Simulation summary

## Bi2Zr3H4 (I4/mmm, No. 139)
r2SCAN+rVV10 results
formation enthalpy: -0.52 eV per atom